Simulation summary

Ba2HfSe4 (space group No. 139) / HSE06 hybrid DFT / calculated Eg^dir: 1.34 eV
GdIrH6 (space group No. 216) / HSE06 hybrid DFT / calculated Eg^dir: 4.67 eV / ρ: 7.11 g/cm³